{"compound": "EuPdPtAs2", "space_group": "P4/nmm", "system": "+1.5% biaxial strain in the (001) plane", "method": "GGA-PBE", "remark": "doubtful", "D(E) averaged from about 0.2 eV below to about 0.2 eV above E_F [states/eV per atom]": 0.966, "spin polarization near the Fermi level [%]": 53.22}